- Ca₃Mg₄Si₄(1 0 0) slab (#71): RPBE (remark: on the Ca side of (100), nearest to Ca and Si) RPBE activation energy for H₂ dissociation from the gas phase 0.34 eV, RPBE energy of the H₂ dissociation transition state relative to the gas-phase molecule and clean surface 0.34 eV
- Cu₂Al(1 1 0) slab (#139): RPBE (remark: on (110), nearest to Cu) RPBE activation energy for H₂ dissociation from the gas phase 0.93 eV, RPBE energy of the H₂ dissociation transition state relative to the gas-phase molecule and clean surface 0.93 eV, final-state energy EFS for H₂ dissociation (adjacent fragments, RPBE) 0.20 eV
- Ba₂CuSi(0 0 1) slab (#59): RPBE (remark: on (001), nearest to Ba and Cu) RPBE activation energy for H₂ dissociation from the gas phase 0.19 eV, RPBE energy of the H₂ dissociation transition state relative to the gas-phase molecule and clean surface 0.19 eV, final-state energy EFS for H₂ dissociation (adjacent fragments, RPBE) -0.84 eV
- LaPdSi₃(1 0 0) slab (#107): RPBE (remark: on (100), nearest to La and Si) RPBE activation energy for H₂ dissociation from the gas phase 0.80 eV, RPBE energy of the H₂ dissociation transition state relative to the gas-phase molecule and clean surface 0.80 eV
- ThAu3N (P4/nmm), (001) surface: RPBE RPBE activation energy for H₂ dissociation from the gas phase 1.06 eV, RPBE energy of the H₂ dissociation transition state relative to the gas-phase molecule and clean surface 1.06 eV, final-state energy EFS for H₂ dissociation (adjacent fragments, RPBE) 0.46 eV
- Pr₃PtP₂(0 1 0) slab (#63): RPBE (remark: on the Pr side of (010), nearest to Pr and Pt) RPBE activation energy for H₂ dissociation from the gas phase 0.24 eV, RPBE energy of the H₂ dissociation transition state relative to the gas-phase molecule and clean surface 0.24 eV
- LaRuSi(0 0 1) slab (#129): RPBE RPBE activation energy for H₂ dissociation from the gas phase 0.25 eV, RPBE energy of the H₂ dissociation transition state relative to the gas-phase molecule and clean surface 0.25 eV, final-state energy EFS for H₂ dissociation (adjacent fragments, RPBE) -0.21 eV
- La₂Pt₂InSnGe₂(0 0 1) slab (#71): RPBE (remark: on (001), next to La and Sn) RPBE activation energy for H₂ dissociation from the gas phase 0.30 eV, RPBE energy of the H₂ dissociation transition state relative to the gas-phase molecule and clean surface 0.30 eV, final-state energy EFS for H₂ dissociation (adjacent fragments, RPBE) 0.25 eV